Calculations on titanium tantalum niobium carbide (Ti2Ta2Nb2C3) (No. 12) ((001) in-plane biaxial strain of -0.75%) with r²SCAN yield a volume of 13.6 Å³ per atom.

With SevenNet-0+D3(BJ) (machine-learned potential), we obtain for AgAlSe2O8 (No. 12) a lowest optical phonon at the zone centre (negative if imaginary) of 50.63 cm⁻¹.

With PBEsol, we obtain for double perovskite strontium aluminum tantalate (No. 225) (-2% [110] uniaxial strain) a volume of 11.7 Å³ per atom.

With HSE06, we obtain for ordered Hf0.5Ti2.5C2 (No. 156) (at 8 gigapascals) a density of states within about 0.2 eV of the Fermi level of 0.202 states/eV per atom.

Calculations on the Ti-Ag-Au compound Ti3Ag3Au (No. 38) with r²SCAN (remark: doubtful: it includes the strain energy of another functional's geometry) yield an energy relative to the Cmcm order with 56% unlike pairs of -0.241 meV/atom.

Calculations on La2FeO4 (I4/mmm) with r²SCAN yield a net moment of 0.53 μB per atom.

Calculations on BeCd2SSe2 (No. 8) with optB86b-vdW yield a calculated smallest direct gap of 1.226 eV.

Calculations on Ta3ReS6Se2 (Imm2) (+1.5% biaxial strain in the (010) plane) with r2SCAN+D3(BJ) yield a longest distance from Ta to its first shell of neighbours of 2.582 Å and a strain normal to the (010) plane of -0.788 %.

With PBEsol, we obtain for an ultrathin sheet of tantalum disulfide (in-plane uniaxial ε = -2.4%, ⊥ shortest lattice translation) a density of states within about 0.2 eV of the Fermi level of 0.734 states/eV per atom, an energy relative to the unstrained cell of 6.110 meV/atom and a uniaxial stress, positive in tension of -2.561 N/m.

Calculations on LiO2Br (No. 138) with rev-vdW-DF2 yield a lowest optical phonon at the zone centre (negative if imaginary) of 72.78 cm⁻¹.

Calculations on MgVPO6 (No. 8) with MVS (remark: doubtful) yield a mean electron mass of 2.55 electron masses.

Calculations on carbon dioxide (No. 225) with PBEsol (remark: doubtful: it includes the strain energy of another functional's geometry) yield an energy relative to the P42/mnm structure of 3480 meV/atom.

Calculations on GeP2 (Pa-3) with PBEsol+SOC (remark: doubtful: it includes the strain energy of another functional's geometry) yield an energy of formation of 0.02 eV per atom.

With HSE06, we obtain for ScHfNO2 (No. 24) ((001) in-plane biaxial strain of -1%) a longest distance from Hf to its first shell of neighbours of 2.202 Å and a strain normal to the (001) plane of 0.862 %.

With r2SCAN+D3(BJ), we obtain for SiBiSe3 (No. 148) a volume of 27.3 Å³ per atom.

Calculations on the Ca-Pd-Pb compound CaPdPb4 (No. 63) with PET-OMat-S (machine-learned potential) yield a bulk modulus of 42 GPa.